DFT results

crystal  system  theory  remark  result
(2×1)-O phase on Mo(110), with half a monolayer of O in threefold hollow sites  recoil ejection of Mo from the surface, kick along the outward normal to the Mo atom, which has 10 Mo-Mo and 2 Mo-O bonds to the surface and lies 1.12 Å below the highest atom, 1.12 nm² cell at 0 K, one trajectory after a recoil of 11.75 eV  r²SCAN molecular dynamics  -  normal component of the Mo kinetic energy after 10.6 fs 10.19 eV; normal component of the Mo kinetic energy after 23.12 fs 8.12 eV; normal component of the Mo kinetic energy after 36.78 fs 7.00 eV; normal component of the Mo kinetic energy after 49.12 fs 5.84 eV; normal component of the Mo kinetic energy after 65.78 fs 4.36 eV; normal component of the Mo kinetic energy after 83.78 fs 3.09 eV
Ru(chd) adsorbed on Ru(10-15) precovered with 13.3 O per nm²  1.35 nm² cell, chd: 1,3-cyclohexadiene  rev-vdW-DF2  this method missed its lab check on clean surfaces; the layer rearranges into a higher form than its reference, and a lower one may exist; the search may have missed a lower arrangement of the layer  formation energy, ΔE_form, using solid Ru, CH₄ gas and H₂ gas as references 5.47 eV